Calculated properties

According to r2SCAN+rVV10, an MFM capacitor at V = 0 (film: Pca21 Hf0.5Zr0.5O2 (111), both electrodes: Ru (0001)) (6 cation planes thick, ordered alloy, hcp Ru strained to fit the film, abrupt single-domain model, polarization counted from cubic fluorite, with 1 O added for each outermost cation at its top interface, polarized toward the top interface, at the interface that the polarization points away from) (remark: not checked against measurements) has a number of contacts per unit area between film O and electrode Ru atoms of 11.0 per nm², a smallest interatomic separation between film-side O and electrode-side Ru of 1.98 Å, an average O(film)–Ru(electrode) bond length of 2.18 Å, a number of contacts per unit area between film Zr and electrode Ru atoms of 17.7 per nm², a smallest interatomic separation between film-side Zr and electrode-side Ru of 2.99 Å and an average Zr(film)–Ru(electrode) bond length of 3.46 Å.
At the r2SCAN+rVV10 level, a short-circuited SrRuO3/PbTiO3/SrRuO3 (001) capacitor with a tetragonal P4mm film and RuO2-terminated electrodes (17 cation planes thick, ending in PbO, cubic perovskite SrRuO3 strained to fit the film, abrupt single-domain model, with Sr in place of all the outermost cations at its top interface, polarized away from the top interface, at the interface that the polarization points toward) (remark: not checked against measurements) shows a number of contacts per unit area between film O and electrode Ru atoms of 6.6 per nm², a smallest interatomic separation between film-side O and electrode-side Ru of 2.08 Å, an average O(film)–Ru(electrode) bond length of 2.08 Å, a number of contacts per unit area between film Pb and electrode Ru atoms of 26.6 per nm², a smallest interatomic separation between film-side Pb and electrode-side Ru of 3.30 Å and an average Pb(film)–Ru(electrode) bond length of 3.30 Å.